Relaxed structures from a DFT study of interstitial Ni at the Ga core of the perfect 60° dislocation in GaAs (F-43m)

They can include metastable forms and reference structures, such as a clean host or a free molecule. Learned potentials proposed many of the starting structures, and made any amorphous part.

The defect in the dipole's cell (As288Ga288Ni, net moment 0.1 μB), relaxed in r2SCAN:
577
Lattice="18.9511 -19.7375 -0.8986 22.6495 19.7375 0.508 0 0 16.0337" pbc="T T T"
As 24.894 -0.412 -0.211
As 23.027 -3.696 0.01
Ga 18.336 -2.882 -0.007
Ga 25.338 -2.857 0.017
Ga 23.187 -6.163 0.137
As 16.099 -3.758 0.081
As 20.648 -16.859 0.202
Ga 23.027 -16.024 0.201
As 23.192 -13.557 0.231
Ga 25.556 -12.761 0.247
As 25.611 -10.269 0.226
Ga 20.931 -9.449 0.218
As 20.879 -6.987 0.159
As 27.966 -6.905 0.201
Ga 16.268 -6.2 0.22
As 30.357 -3.399 0.174
Ga 16.127 -16.028 0.26
As 16.28 -13.579 0.325
Ga 18.583 -12.738 0.261
As 18.626 -10.284 0.264
Ga 27.957 -9.427 0.266
Ga 30.309 -5.96 0.262
Ga 14.068 -9.491 0.383
As 14.012 -7.067 0.386
Ga 11.646 -3.023 0.41
Ga 32.927 -2.676 0.443
As 11.139 -0.648 0.382
As 11.785 -10.3 0.512
Ga 9.476 -6.375 0.619
As 40.451 -0.436 0.639
As 33.69 -0.245 0.574
Ga 30.847 0.798 0.597
As 7.163 -7.057 0.724
As 9.472 -3.992 0.743
Ga 36.057 0.451 0.655
As 36.474 2.882 0.833
Ga 5.174 -2.858 0.873
Ga 1.213 0.442 1.033
Ga 32.14 3.956 0.969
Ga 34.439 7.03 0.96
As 5.711 -0.441 1.068
Ga 8.136 0.329 1.064
As 8.822 2.744 1.135
As 32.129 6.345 1.066
As 29.916 3.065 1.202
As 11.314 6.006 1.247
Ga 27.559 7.076 1.243
Ga 29.815 10.272 1.163
Ga 11.355 3.453 1.263
Ga 13.649 6.93 1.323
As 13.656 9.453 1.27
As 27.52 9.496 1.26
Ga 16.001 10.278 1.34
Ga 22.973 10.28 1.348
As 16.066 12.767 1.338
Ga 25.332 13.589 1.337
Ga 25.458 3.732 1.425
As 18.402 6.154 1.405
As 25.313 6.181 1.354
Ga 20.71 6.981 1.403
As 20.668 9.444 1.372
As 23.029 12.738 1.375
Ga 18.428 13.558 1.385
As 18.636 16.022 1.439
As 25.506 16.042 1.415
As 14.444 -0.546 1.542
As 16.25 2.834 1.461
As 23.214 2.861 1.508
Ga 18.553 3.686 1.491
Ga 21.008 16.865 1.453
As 21.363 -0.441 1.739
Ga 16.674 0.385 1.666
Ga 23.622 0.421 1.724
As 28.367 -0.32 1.833
As 19.518 -3.717 2.019
Ga 21.796 -2.882 1.981
As 26.614 -3.644 2.065
Ga 14.932 -2.932 2.067
Ga 28.962 -2.75 2.113
Ga 19.541 -16.022 2.216
Ga 22.042 -12.732 2.236
As 22.096 -10.266 2.225
Ga 24.427 -9.447 2.22
As 17.421 -7.017 2.224
As 24.394 -6.971 2.157
Ga 19.699 -6.173 2.155
Ga 26.723 -6.124 2.182
As 17.208 -16.881 2.252
As 19.713 -13.564 2.259
Ga 15.177 -12.738 2.344
As 29.12 -10.309 2.289
Ga 17.483 -9.465 2.273
As 31.478 -6.866 2.299
As 15.199 -10.302 2.373
Ga 12.87 -6.274 2.408
Ga 33.857 -6.102 2.429
As 12.75 -3.86 2.394
Ga 10.635 -9.534 2.537
As 34.04 -3.61 2.467
As 10.613 -7.133 2.595
Ga 36.48 -2.858 2.551
As 37.055 -0.441 2.667
Ga 39.406 0.418 2.664
Ga 32.881 0.681 2.663
Ga 6.076 -6.212 2.752
Ga 8.462 -3.098 2.789
As 6.16 -3.78 2.853
Ga 35.449 3.771 2.862
As 35.537 6.198 2.944
As 2.277 -0.413 3.039
As 33.145 3.085 2.978
As 9.048 -0.73 3.092
Ga 4.654 0.435 3.071
Ga 30.392 0.446 3.07
As 5.205 2.864 3.103
Ga 7.654 3.622 3.134
Ga 30.98 7.094 3.091
As 30.962 9.5 3.145
Ga 28.768 3.866 3.224
As 7.761 6.115 3.158
As 28.704 6.284 3.219
Ga 10.14 6.897 3.23
As 12.666 2.705 3.306
As 24.112 9.454 3.345
Ga 12.488 10.335 3.252
Ga 26.393 10.305 3.279
As 26.425 12.742 3.326
Ga 13.145 0.234 3.424
As 26.593 2.882 3.431
Ga 14.986 3.638 3.421
As 14.876 6.125 3.351
As 21.88 6.158 3.412
Ga 17.204 6.969 3.394
Ga 24.162 7.003 3.361
As 17.178 9.448 3.354
Ga 19.509 10.265 3.375
As 19.573 12.731 3.39
Ga 21.902 13.565 3.388
Ga 24.437 16.891 3.435
As 19.763 2.857 3.521
Ga 22.04 3.7 3.497
As 22.103 16.025 3.452
As 17.899 -0.446 3.716
Ga 20.161 0.409 3.708
Ga 26.995 0.444 3.746
As 24.769 -0.448 3.779
As 23.008 -3.717 4.016
Ga 18.336 -2.882 4.001
Ga 25.312 -2.875 4.022
Ga 23.178 -6.177 4.145
As 16.099 -3.757 4.09
As 20.648 -16.859 4.215
Ga 23.027 -16.024 4.211
As 23.191 -13.557 4.241
As 25.61 -10.27 4.235
Ga 20.927 -9.456 4.227
As 20.871 -6.997 4.167
As 27.963 -6.908 4.211
Ga 16.267 -6.199 4.228
As 30.354 -3.403 4.193
Ga 16.122 -16.039 4.269
As 16.277 -13.586 4.333
Ga 25.556 -12.761 4.256
Ga 18.579 -12.745 4.27
As 18.623 -10.289 4.272
Ga 27.956 -9.428 4.274
Ga 30.306 -5.965 4.277
Ga 14.067 -9.489 4.392
As 14.012 -7.065 4.395
Ga 11.646 -3.023 4.418
As 11.138 -0.649 4.389
As 11.783 -10.298 4.519
Ga 32.93 -2.723 4.477
Ga 9.475 -6.377 4.626
As 7.163 -7.059 4.731
As 40.451 -0.437 4.674
As 33.643 -0.335 4.719
Ga 36.007 0.424 4.682
As 9.473 -3.993 4.75
As 36.467 2.86 4.843
Ga 5.173 -2.86 4.883
Ga 32.109 3.957 5.034
Ga 34.437 7.032 4.967
As 5.71 -0.442 5.08
Ga 8.135 0.329 5.074
Ga 1.212 0.441 5.055
As 8.821 2.743 5.144
As 32.124 6.347 5.072
As 29.861 3.152 5.23
Ga 27.561 7.065 5.245
Ga 29.813 10.27 5.172
Ga 11.357 3.453 5.271
As 11.314 6.006 5.255
Ga 13.65 6.929 5.331
As 13.656 9.453 5.277
As 27.521 9.488 5.264
Ga 16 10.281 5.347
As 16.062 12.773 5.346
Ga 25.332 13.589 5.346
Ga 25.444 3.733 5.419
As 18.402 6.154 5.413
As 25.31 6.181 5.361
Ga 20.71 6.981 5.411
As 20.668 9.444 5.381
Ga 22.974 10.28 5.357
As 23.028 12.738 5.384
Ga 18.425 13.559 5.396
As 25.506 16.042 5.426
As 14.445 -0.545 5.55
As 16.25 2.834 5.469
As 23.204 2.857 5.519
Ga 18.553 3.686 5.5
As 18.631 16.023 5.459
Ga 21.004 16.865 5.468
Ga 30.29 0.775 5.562
Ga 16.674 0.385 5.673
As 21.347 -0.445 5.761
As 28.198 -0.351 5.816
Ga 23.601 0.415 5.752
As 19.514 -3.721 6.029
Ga 21.791 -2.886 5.991
As 26.594 -3.661 6.068
Ga 14.932 -2.932 6.076
Ga 28.928 -2.736 6.11
Ga 19.534 -16.025 6.227
Ga 22.038 -12.736 6.246
As 22.091 -10.272 6.234
Ga 24.422 -9.455 6.229
As 17.418 -7.02 6.233
As 24.385 -6.981 6.165
Ga 19.696 -6.177 6.163
Ga 26.71 -6.135 6.19
As 17.199 -16.885 6.264
As 19.708 -13.567 6.268
Ga 15.17 -12.744 6.35
As 29.118 -10.314 6.297
Ga 17.479 -9.468 6.281
As 31.476 -6.879 6.309
As 15.195 -10.307 6.38
Ga 12.871 -6.272 6.416
As 12.75 -3.858 6.402
Ga 10.638 -9.53 6.546
Ga 33.855 -6.117 6.452
As 34.021 -3.638 6.504
As 10.614 -7.131 6.604
Ga 36.457 -2.865 6.57
As 37.002 -0.44 6.704
Ga 39.37 0.416 6.688
Ga 32.466 0.684 6.653
Ga 6.078 -6.217 6.762
Ga 8.465 -3.099 6.797
As 6.164 -3.784 6.861
Ga 35.431 3.762 6.861
As 35.529 6.19 6.947
As 33.146 3.03 6.981
As 9.053 -0.731 7.099
As 2.274 -0.415 7.058
Ga 4.652 0.435 7.084
As 5.203 2.863 7.114
Ga 7.652 3.621 7.143
Ga 30.986 7.102 7.103
Ga 28.734 3.921 7.23
As 7.759 6.114 7.167
Ga 10.138 6.894 7.238
As 30.964 9.506 7.156
As 12.668 2.705 7.314
As 28.699 6.326 7.251
Ga 12.486 10.328 7.26
Ga 26.395 10.302 7.285
As 26.427 12.738 7.332
Ga 13.149 0.234 7.434
As 26.574 2.92 7.447
Ga 14.988 3.638 7.431
As 14.877 6.125 7.359
As 21.879 6.158 7.421
Ga 17.204 6.971 7.403
Ga 24.161 7.002 7.369
As 17.176 9.451 7.363
As 24.112 9.453 7.353
Ga 19.507 10.265 7.385
As 19.571 12.732 7.401
Ga 21.901 13.565 7.398
Ga 24.435 16.89 7.445
As 19.761 2.857 7.532
Ga 22.037 3.701 7.507
As 22.1 16.024 7.466
As 17.89 -0.449 7.728
Ga 20.148 0.408 7.725
Ga 27.013 0.506 7.747
As 24.796 -0.43 7.801
As 23.009 -3.711 8.025
Ga 18.334 -2.883 8.011
Ga 25.314 -2.866 8.027
As 16.097 -3.759 8.099
As 20.638 -16.862 8.227
Ga 23.021 -16.027 8.221
As 25.605 -10.275 8.244
Ga 20.924 -9.457 8.235
As 20.871 -6.996 8.176
As 27.955 -6.919 8.217
Ga 16.266 -6.2 8.237
Ga 23.178 -6.174 8.153
As 30.326 -3.429 8.184
Ga 16.105 -16.046 8.277
As 16.268 -13.591 8.341
As 23.187 -13.56 8.25
Ga 25.552 -12.766 8.265
Ga 18.572 -12.748 8.278
As 18.62 -10.291 8.281
Ga 27.952 -9.436 8.283
Ga 30.296 -5.979 8.279
Ga 14.067 -9.49 8.4
As 14.011 -7.067 8.403
Ga 11.648 -3.024 8.427
As 11.142 -0.649 8.398
As 11.784 -10.302 8.527
Ga 32.866 -2.726 8.49
Ga 9.477 -6.376 8.636
As 7.166 -7.061 8.743
As 40.421 -0.436 8.694
As 33.438 -0.3 8.671
Ga 35.864 0.434 8.682
As 9.474 -3.993 8.76
As 36.443 2.855 8.847
Ga 5.177 -2.86 8.889
Ga 32.134 3.945 9.015
Ga 34.439 7.028 8.974
As 5.718 -0.444 9.085
Ga 8.141 0.329 9.08
Ga 1.194 0.44 9.069
As 32.13 6.336 9.08
As 8.824 2.743 9.151
As 29.888 3.128 9.19
Ga 29.819 10.266 9.187
Ga 11.357 3.453 9.279
As 11.314 6.005 9.263
Ga 13.65 6.928 9.339
Ga 27.553 7.088 9.269
As 13.656 9.45 9.286
As 27.518 9.504 9.282
Ga 25.435 3.744 9.444
As 18.402 6.154 9.422
As 25.307 6.19 9.376
Ga 20.71 6.98 9.421
As 20.669 9.442 9.389
Ga 16 10.278 9.361
Ga 22.974 10.278 9.364
As 23.03 12.735 9.391
As 16.062 12.768 9.365
Ga 18.423 13.56 9.408
Ga 25.334 13.586 9.352
As 25.51 16.038 9.431
As 16.251 2.834 9.48
As 23.2 2.86 9.532
Ga 18.554 3.686 9.511
As 18.621 16.024 9.474
Ga 20.994 16.863 9.479
As 14.446 -0.546 9.562
Ga 16.675 0.385 9.688
As 21.347 -0.444 9.772
As 28.254 -0.362 9.776
Ga 23.6 0.418 9.758
As 19.515 -3.72 10.038
Ga 21.792 -2.884 10.001
Ga 30.247 0.902 10.042
As 26.598 -3.656 10.074
Ga 14.933 -2.932 10.086
Ga 28.944 -2.77 10.123
Ga 19.519 -16.029 10.236
As 22.089 -10.272 10.242
Ga 24.42 -9.454 10.237
As 17.418 -7.02 10.241
As 24.386 -6.979 10.174
Ga 19.696 -6.176 10.172
Ga 26.713 -6.135 10.197
As 17.176 -16.89 10.275
As 19.701 -13.57 10.277
Ga 22.033 -12.738 10.254
As 29.117 -10.315 10.306
Ga 17.479 -9.467 10.29
As 31.473 -6.881 10.314
Ga 15.17 -12.742 10.359
As 15.196 -10.306 10.389
Ga 12.871 -6.274 10.426
As 12.751 -3.86 10.412
Ga 33.847 -6.104 10.462
As 33.999 -3.615 10.512
Ga 10.639 -9.535 10.555
As 10.615 -7.135 10.614
Ga 36.432 -2.853 10.575
As 36.893 -0.418 10.711
Ga 39.302 0.416 10.693
Ga 6.078 -6.212 10.769
Ga 8.465 -3.098 10.805
Ga 32.542 0.685 10.774
As 6.164 -3.781 10.869
Ga 35.442 3.766 10.876
As 33.157 3.047 10.993
As 35.531 6.193 10.959
As 9.052 -0.73 11.108
As 2.287 -0.419 11.053
Ga 4.66 0.434 11.086
As 5.206 2.863 11.119
Ga 7.654 3.621 11.15
Ga 31.003 7.08 11.119
Ga 28.762 3.911 11.21
As 7.76 6.113 11.175
Ga 10.139 6.894 11.246
As 30.97 9.489 11.169
As 12.666 2.705 11.323
As 28.709 6.316 11.252
Ga 12.486 10.327 11.268
Ga 26.391 10.31 11.3
As 26.426 12.744 11.344
Ga 13.146 0.234 11.442
As 26.598 2.909 11.445
Ga 14.986 3.638 11.44
As 14.876 6.125 11.368
As 21.88 6.159 11.433
Ga 17.204 6.968 11.412
Ga 24.158 7.007 11.382
As 17.178 9.446 11.372
As 24.111 9.457 11.364
Ga 19.509 10.262 11.392
As 19.575 12.727 11.406
Ga 21.904 13.561 11.404
Ga 24.44 16.886 11.449
As 19.765 2.858 11.545
Ga 22.041 3.701 11.523
As 22.106 16.019 11.467
As 17.899 -0.446 11.742
Ga 20.162 0.41 11.741
Ga 27.036 0.486 11.733
As 24.813 -0.434 11.797
As 23.014 -3.709 12.034
Ga 18.337 -2.882 12.021
Ga 25.322 -2.869 12.038
As 16.1 -3.758 12.108
As 20.643 -16.861 12.227
Ga 23.024 -16.026 12.225
Ga 20.924 -9.456 12.245
As 20.872 -6.995 12.185
As 27.956 -6.918 12.226
Ga 16.268 -6.2 12.246
Ga 23.18 -6.173 12.162
As 30.329 -3.438 12.199
Ga 16.091 -16.048 12.294
As 23.188 -13.559 12.257
Ga 25.553 -12.764 12.272
Ga 18.569 -12.748 12.289
As 18.619 -10.292 12.29
As 25.606 -10.274 12.252
Ga 27.952 -9.435 12.29
Ga 30.297 -5.985 12.286
As 16.264 -13.593 12.351
Ga 14.068 -9.492 12.41
As 14.012 -7.068 12.413
Ga 11.647 -3.023 12.435
As 11.14 -0.649 12.407
As 11.786 -10.304 12.538
Ga 32.852 -2.69 12.506
Ga 9.477 -6.376 12.644
As 7.165 -7.057 12.748
As 40.442 -0.44 12.657
Ga 35.798 0.44 12.743
As 9.473 -3.992 12.768
Ga 5.176 -2.859 12.898
As 33.331 -0.249 12.861
As 36.425 2.853 12.875
Ga 34.441 7.025 12.988
As 5.717 -0.443 13.093
Ga 8.14 0.329 13.089
Ga 1.208 0.44 13.054
Ga 32.163 3.905 13.06
As 32.142 6.309 13.104
As 8.823 2.744 13.16
As 29.899 3.136 13.196
Ga 29.818 10.271 13.188
Ga 11.356 3.453 13.288
As 11.314 6.005 13.272
Ga 13.649 6.929 13.348
Ga 27.561 7.077 13.273
As 13.655 9.452 13.295
As 27.522 9.497 13.286
Ga 25.464 3.741 13.448
As 18.401 6.153 13.431
As 25.313 6.187 13.381
Ga 20.708 6.981 13.429
As 20.668 9.443 13.398
Ga 16 10.278 13.366
Ga 22.973 10.28 13.375
As 23.03 12.737 13.401
As 16.064 12.767 13.365
Ga 18.426 13.559 13.409
Ga 25.333 13.59 13.363
As 25.509 16.041 13.44
As 16.249 2.835 13.488
As 23.224 2.86 13.542
Ga 18.552 3.686 13.52
As 18.628 16.022 13.46
Ga 21.001 16.861 13.477
As 14.443 -0.545 13.568
As 28.315 -0.352 13.747
Ga 16.671 0.386 13.694
As 21.38 -0.436 13.785
Ga 23.647 0.421 13.777
Ga 30.377 0.871 13.902
As 19.521 -3.717 14.047
Ga 21.8 -2.88 14.011
As 26.606 -3.652 14.086
Ga 14.932 -2.931 14.093
Ga 28.951 -2.761 14.131
Ga 19.535 -16.023 14.239
Ga 24.424 -9.45 14.246
As 24.39 -6.974 14.182
Ga 19.698 -6.175 14.181
Ga 26.718 -6.13 14.207
As 17.2 -16.883 14.276
As 19.71 -13.565 14.283
Ga 22.04 -12.733 14.262
As 22.094 -10.268 14.25
As 29.119 -10.311 14.314
Ga 17.475 -9.473 14.299
As 17.419 -7.023 14.25
As 31.477 -6.874 14.324
Ga 15.155 -12.762 14.37
As 15.19 -10.319 14.399
Ga 12.872 -6.271 14.434
As 12.75 -3.858 14.42
Ga 33.856 -6.109 14.462
As 34.03 -3.623 14.49
Ga 10.642 -9.528 14.563
As 10.616 -7.129 14.621
Ga 36.468 -2.86 14.573
As 37.021 -0.436 14.654
Ga 39.384 0.418 14.666
Ga 6.077 -6.213 14.776
Ga 8.464 -3.098 14.814
As 6.162 -3.781 14.878
Ni 32.428 0.584 14.865
Ga 35.362 3.72 14.895
As 33.103 2.875 15.03
As 35.51 6.161 14.974
As 9.05 -0.73 15.117
As 2.28 -0.414 15.056
Ga 4.655 0.436 15.092
As 5.205 2.864 15.126
Ga 31.002 7.107 15.115
Ga 7.653 3.622 15.158
As 7.76 6.114 15.183
As 30.97 9.51 15.171
As 12.666 2.705 15.331
Ga 28.814 3.917 15.255
As 28.72 6.322 15.258
Ga 10.139 6.896 15.255
Ga 12.487 10.332 15.278
Ga 26.393 10.306 15.305
Ga 14.985 3.638 15.448
As 14.875 6.126 15.377
As 21.88 6.158 15.438
Ga 17.203 6.969 15.42
Ga 24.161 7.002 15.389
As 17.177 9.448 15.38
As 24.112 9.453 15.372
Ga 19.508 10.265 15.4
As 19.573 12.73 15.412
As 26.426 12.742 15.351
Ga 21.902 13.564 15.412
Ga 13.145 0.234 15.451
As 19.765 2.858 15.547
As 26.632 2.935 15.459
Ga 22.043 3.701 15.524
As 22.104 16.023 15.473
Ga 24.438 16.891 15.457
As 17.895 -0.447 15.742
Ga 20.155 0.409 15.737
Ga 27.135 0.53 15.726
